{"formula": "AlF2⁺ formation from gas-phase AlHF2 (e⁻ + AlHF2 → AlF2⁺ + H + 2e⁻)", "xc": "CCSD(T)//ωB97X-D3(BJ)", "remark": "not checked against measurements", "thermochemical threshold at 0 K [eV]": 12.30}
{"formula": "Cl-covered Ge(111)", "case": "reaction GeH4(g) + Cl* → H* + GeH3Cl(g) (exchange with a surface group; the two bonds swap partners) at a surface Ge atom, 1.25 nm² cell", "xc": "r²SCAN+rVV10", "zero-point energy correction to the activation energy from the adsorbed state [eV]": -0.02, "ZPE(TS) − ZPE(separated reactants) [eV]": 0.01, "zero-point vibrational energy (ZPVE) correction to the adsorption energy of the reactant before it reacts [eV]": 0.02, "difference in zero-point energy between the separated products and the separated reactants (products minus reactants) [eV]": 0.02}
{"formula": "gaseous InI", "xc": "PBE0-D3(BJ)", "electric dipole moment [D]": 3.52, "ε_HOMO [eV]": -6.82, "calculated ΔE_HOMO-LUMO [eV]": 4.83, "vibrational zero-point energy [kJ mol⁻¹]": 1.0, "standard molar entropy S°_m(298 K) [J/(mol K)]": 268, "wavenumber of the strongest IR-active mode in the harmonic approximation [cm⁻¹]": 173}
{"formula": "amorphous InGaZnO4", "case": "Zn atom (neighbours O at 1.92 and 2.00 Å; nearest metal Zn at 2.74 Å; 1.84 Å from the defect) with the most spin in its sphere at an O vacancy (charge +1; the missing O was bonded to 1 Ga and 2 Zn; nearest metals Zn at 1.8 Å, Zn at 2.6 Å, Ga at 3.5 Å, Zn at 3.6 Å and Zn at 3.6 Å)", "xc": "HSE06 on r²SCAN geometries", "remark": "not checked against measurements; a learned potential made the glass; it may ionize in a larger cell; the isotropic part lacks core polarization; this form is never the stable one in HSE06", "isotropic part of the ⁶⁷Zn hyperfine interaction [MHz]": 755, "smallest-magnitude principal value of the ⁶⁷Zn hyperfine tensor [MHz]": 745, "⁶⁷Zn hyperfine tensor eigenvalue of second-largest magnitude [MHz]": 746, "⁶⁷Zn hyperfine principal value (largest in magnitude) [MHz]": 774}
{"formula": "an intermediate of the gas-phase ligand exchange ZrCl4 + Al(C2H5)3 → Zr(C2H5)Cl3 + Al(C2H5)2Cl", "case": "singlet, with both the old and the new bonds", "xc": "ωB97X-D3(BJ)", "ΔS with respect to the free reactants at 298 K and 1 bar [J/(mol K)]": -194.4, "zirconium–aluminum interatomic distance for the additional bond joining the reactants [Å]": 2.74, "Mayer bond order of the additional Zr–Al bond between the two reactants": 0.18, "zirconium–carbon interatomic distance for the additional bond joining the reactants [Å]": 2.60, "Mayer bond order of the additional Zr–C bond between the two reactants": 0.38, "Hirshfeld fragment charge (first reactant) [e]": -0.15}
{"formula": "interstitial H near the interface of HfO2/SiO2 on Si0.75Ge0.25(001) strained to Si", "case": "0.6 Å into the amorphous SiO2 from interface 4, the lower (001) face of Si0.75Ge0.25 against SiO2, bonded to 2 Si at charge +1, bonded to 1 Si at charge -1", "xc": "HSE06", "remark": "one site in one model; a lower state of another sort isn't counted; its depth differs with its charge; this method missed its lab check; includes rebonding", "vertical transition level relative to the valence band maximum of Si0.75Ge0.25, q = 0 → +1 [eV]": 0.01, "E_rel (q: 0 → +1, after the vertical transition) [eV]": 0.07, "ΔQ (+1/0) [amu^½ Å]": 7.4}
{"formula": "gas-phase reaction Ta((CH3)3CN)(N(CH3)2)3 → Ta((CH3)3CN)(N(CH3)2)2 + N(CH3)2", "xc": "r²SCAN-D4//PBE0-D3(BJ)", "remark": "not checked against measurements", "reaction enthalpy at 298 K [kJ mol⁻¹]": 357.2}
{"formula": "interstitial O at the Σ5 (210)[001] symmetric tilt grain boundary in fluorite NiSi2", "case": "A = 1.30 nm² per solute", "xc": "r²SCAN", "remark": "not checked against measurements", "interstitial segregation energy from bulk NiSi2 at the lowest-energy segregation site (negative if exothermic) [eV]": -2.06}
{"formula": "ion-pair dissociation of gaseous PO into P⁺ and O⁻ by electron impact", "xc": "r²SCAN-D4//ωB97X-D3(BJ)", "remark": "not checked against measurements", "thermochemical threshold at 0 K [eV]": 15.21}
{"formula": "O-substituted wurtzite Al0.75Sc0.25N (anion-site fraction 6.25%) with compensating cation vacancies (cation-site fraction 2.08%)", "case": "(0001) film, biaxial strain ε = +1%, one quasi-random cation arrangement in an Al35Sc12N45O3 cell", "xc": "r²SCAN", "remark": "the same calculation in r2SCAN+rVV10 missed its lab check", "square of the thickness-mode electromechanical coupling factor kt [%]": 16.9}
{"formula": "Br⁺ fragment ion production via e⁻ + RhBr(CO) → Rh(CO) + Br⁺ + 2e⁻ in the gas phase", "xc": "CCSD(T)//ωB97X-D3(BJ)", "remark": "not checked against measurements", "thermochemical threshold at 0 K [eV]": 14.43}
{"formula": "bare wurtzite ZnO(10-10)", "case": "N atom (in C9H24HfN3; bonded to 2 C and Hf, and to Zn of the surface; one of 2 alike) of the adsorbed product of the step Hf(NEtMe)4 → Hf(NEtMe)3* + NEtMe*, coverage 0.75 per nm²", "xc": "r²SCAN ΔSCF on r²SCAN+rVV10 geometries", "remark": "its lab check passed, but had no case like this; the product may have lower forms", "N 1s core ionization energy (relative to the vacuum level of the surface with no adsorbate, calibrated using one experimental peak) [eV]": 403.46}